Sr3ZnBi2O9 in P-3m1, No. 164 was studied in SevenNet-0 (machine-learned potential) (remark: without LO-TO splitting), where its highest-frequency Γ mode without LO–TO splitting equals 667 cm-1.
Within SevenNet-l3i5 (machine-learned potential), CoPtAl2 in R3, No. 146 is found to have a transverse elastic wave velocity in the polycrystal of 2.463 km s⁻¹ and a Debye temperature Θ_D from the average sound velocity of 347.1 K.
Within HSE06, EuCuSBr in P4/nmm, No. 129 is found to have a net magnetic moment μ of 1.75 Bohr magnetons per atom.
anti-ThCr2Si2-type Gd2BiO2 (+3% shear, axes [100] and [001]) was studied in HSE06, where its theoretical band gap equals 0.00 eV.
Within PBEsol+U, NiO in R-3m, No. 166 (-0.75% strain applied along the [1-100] axis) is found to have a net magnetic moment μ of 0.00 Bohr magnetons per atom.
Within GGA-PBEsol, CaAg6Ge2 in P4/mmm, No. 123 ((001) in-plane biaxial strain of +1%) is found to have a near-Fermi-level density of states (DOS, window half-width ≈ 0.2 eV) of 0.272 states/eV per atom, a ΔE vs. the undeformed cell of 0.917 meV per atom and an average in-plane stress (σ_xx + σ_yy)/2 (tensile > 0) of 0.804 GPa.
Zr2NiGeSi in C2/m, No. 12 (under biaxial strain of +2.4% in the (001) plane, other dimensions fixed) was studied in GGA-PBEsol, where its near-Fermi-level density of states (DOS, window half-width ≈ 0.2 eV) equals 0.583 states/eV per atom, its ΔE vs. the undeformed cell equals 20.27 meV per atom and its average in-plane stress (σ_xx + σ_yy)/2 (tensile > 0) equals 7.947 GPa.
Within PET-OMat-S (machine-learned potential), Cr3Rh13 in Amm2, No. 38 is found to have a formation energy per atom of -0.06 eV/atom.
Within GGA-PBEsol, TiVCr2N4 in Pm, No. 6 (remark: doubtful: it relaxed to a cell whose proportions differ from the given one's by over 8%) is found to have an average volume per atom of 8.6 Å³/atom.
Within r²SCAN, Sc3Ga2Al2N7 in R3m, No. 160 (+2.4% strain applied along the [11-20] axis) is found to have a reciprocal of the direction-averaged inverse hole effective mass of 0.556 m_0, a ΔE vs. the undeformed cell of 6.471 meV per atom and an applied uniaxial stress (σ > 0 for tension) of 8.506 GPa.
BaPdCuGa in R3m was studied in optPBE-vdW, where its average volume per atom equals 23.9 Å³/atom.
ordered Hf0.5Zr0.5Mo2O8 in C2, No. 5 (pressurized to 5 GPa) was studied in HSE06, where its theoretical band gap equals 4.38 eV.
ordered GaTe0.5S0.5 in P4/mmm, No. 123 (using the Al2TeS cell parameters) was studied in WC, where its theoretical band gap equals 0.00 eV.
Within r2SCAN+D3(BJ), Hf2VTe6 in C2/m, No. 12 is found to have a near-Fermi-level density of states (DOS, window half-width ≈ 0.2 eV) of 0.336 states/eV per atom, a spin polarization P close to the Fermi level of 44.07 %, a Hill shear modulus of 12.68 GPa, a Hill-averaged Young's modulus of 32.79 GPa, a highest spin magnetic moment among all atomic sites of 1.896 Bohr magnetons and a Poisson's ratio (Hill) of 0.293.
MgLa2MoO6 in R-3, No. 148 was studied in r2SCAN+SOC, where its near-Fermi-level density of states (DOS, window half-width ≈ 0.2 eV) equals 0.440 states/eV per atom, its highest spin magnetic moment among all atomic sites equals 1.591 Bohr magnetons and its largest absolute orbital contribution to an atom's magnetic moment equals 0.151 Bohr magnetons.
Ni5In2Sn in I4/mmm, No. 139 was studied in r²SCAN, where its average volume per atom equals 14.0 Å³/atom.
Within HISS, UNi2Al3 in P6/mmm, No. 191 (remark: not the ground state) is found to have a near-Fermi-level density of states (DOS, window half-width ≈ 0.2 eV) of 0.344 states/eV per atom, a spin polarization P close to the Fermi level of -11.82 % and a highest spin magnetic moment among all atomic sites of 2.531 Bohr magnetons.
Cs2MoI6 in P-3m1, No. 164 (using the Cs2UI6 cell parameters) was studied in M06-SX, where its net magnetic moment μ equals 0.22 Bohr magnetons per atom.
Within PBEsol+DMFT, LaNiO6I in P312 is found to have a maximum dynamically screened moment of a d shell in the paramagnetic state of 1.870 Bohr magnetons and a largest instantaneous d-shell magnetic moment of 1.908 Bohr magnetons.
VPt2Al4 in R-3m was studied in GGA-PBEsol (remark: not the ground state), where its average volume per atom equals 15.3 Å³/atom.
Within GGA-PBEsol, tetragonal SnTiO3 in P4mm is found to have a static relative permittivity of 66.9.
Within PET-OMat-S (machine-learned potential), W2MoCrN4 in P-6, No. 174 is found to have an average volume per atom of 9.7 Å³/atom.
Cr4RuIr4 in Imm2, No. 44 was studied in MACE-MPA-0 (machine-learned potential) (remark: without LO-TO splitting), where its highest-frequency Γ mode without LO–TO splitting equals 204 cm-1.
ordered GaTe0.625Se0.375 in Pm, No. 6 (Pm ordering, 19% unlike pairs) was studied in PET-OMat-S+D3(BJ) (machine-learned potential), where its average volume per atom equals 28.0 Å³/atom.
Within GGA-PBEsol, BaTiS4 in C2/c, No. 15 ((100) in-plane biaxial strain of -1%) (remark: doubtful) is found to have an electron effective mass m* of 2.26 m_0.
Within PBEsol+SOC, K2PuCl6 in P-3m1, No. 164 is found to have a net magnetic moment μ of 0.41 Bohr magnetons per atom.
SrCuBi in P-6m2, No. 187 was studied in MS-PBEl, where its formation energy per atom equals -0.53 eV/atom.
Lu4SbSe3 in I4/mmm was studied in LDA, where its near-Fermi-level density of states (DOS, window half-width ≈ 0.2 eV) equals 0.455 states/eV per atom.
CaLi2SiTe4 in I-42m, No. 121 was studied in GGA-PBEsol, where its single-crystal elastic constant C13 equals 22.00 GPa, its single-crystal elastic constant C33 equals 40.99 GPa, its single-crystal elastic constant C44 equals 12.04 GPa, its Poisson's ratio (Hill) equals 0.343, its aggregate compressional wave velocity V_P equals 3.082 km s⁻¹ and its transverse elastic wave velocity in the polycrystal equals 1.505 km s⁻¹.
Zr4B3C in Pm-3m, No. 221 was studied in MS2, where its near-Fermi-level density of states (DOS, window half-width ≈ 0.2 eV) equals 0.490 states/eV per atom.
Within MS1, NaCl3 in R-3m, No. 166 is found to have an average volume per atom of 29.3 Å³/atom.
Sc4In3N7 in I4/mmm, No. 139 (I4/mmm ordering, 38% unlike pairs) was studied in HSE06, where its formation energy per atom equals -1.09 eV/atom.